Computed values

SiH₃ on Ru(0001) with one hcp-hollow O per four surface Ru atoms in a (2×2) arrangement, 0.99 intact molecules per nm² by vdW-DF2 (remark: at best metastable, as a reacted form is lower in r2SCAN+rVV10) -> length of the shortest adsorbate-to-surface Si-Ru bond 2.50 angstrom